{"compound": "(0001) face of beta-Si3N4 carrying 6.0 NH2 sites and 6.0 NH sites per nm²", "system": "band of the O-C stretch of CH3 bonded to O (2 modes per cell) at the reacting site after the step N-H* + Si(nPr)(OMe)3 → N-Si(nPr)(OMe)2* + MeOH, lateral cell size 1.5 nm²", "method": "r2SCAN+rVV10", "remark": "such values missed their lab check in r2SCAN+rVV10; the product may have lower forms", "position of the band's lowest-lying mode in the harmonic approximation [cm⁻¹]": 1089, "position of the band's highest-lying mode in the harmonic approximation [cm⁻¹]": 1096}
{"compound": "α-cristobalite SiO2(101) surface with 4.9 single silanol groups per nm²", "system": "band of the Si-O stretch of OH bonded to Si (mixed with the motion of the slab's own bonds; bend of OH bonded to Si; 7 modes per cell) at the reacting site after the step Sn-O-H* + HfCl4 → Sn-O-HfCl3* + HCl (earlier: SnCl4 binds at O-H and loses Cl as HCl, then H2O replaces the grafted group's Cl with OH, releasing HCl (three times)), lateral cell size 1.6 nm²", "method": "r2SCAN+rVV10", "remark": "such values missed their lab check in r2SCAN+rVV10; the product may have lower forms", "position of the band's lowest-lying mode in the harmonic approximation [cm⁻¹]": 935, "position of the band's highest-lying mode in the harmonic approximation [cm⁻¹]": 1004, "harmonic wavenumber ν̃ probed by a surface-normal electric field [cm⁻¹]": 958, "ω_harm (E ∥ surface) [cm⁻¹]": 953}
{"compound": "otherwise H-passivated (110) surface of Si", "system": "band of the bend of SiH bonded to three Si (4 modes per cell) beside the reacting site before the step PH3(g) → PH2* + H* (at two bonded surface atoms (bare Ge and bare Ge)), lateral cell size 1.3 nm²", "method": "r2SCAN+rVV10", "position of the band's lowest-lying mode in the harmonic approximation [cm⁻¹]": 618, "position of the band's highest-lying mode in the harmonic approximation [cm⁻¹]": 635}
{"compound": "bare Ru(0001)", "system": "band of the bend of CH bonded to two C and Co (mixed with the skeletal bend at CH bonded to two C and Co; the 6th highest in wavenumber of 6 such; 5 modes per cell) at the reacting site after the step CoCp(CO)2 → Co(C5H5)(CO)* + CO*, 1.0 nm² cell", "method": "r2SCAN+rVV10", "remark": "such values missed their lab check in r2SCAN+rVV10; the product may have lower forms", "position of the band's lowest-lying mode in the harmonic approximation [cm⁻¹]": 824, "position of the band's highest-lying mode in the harmonic approximation [cm⁻¹]": 856}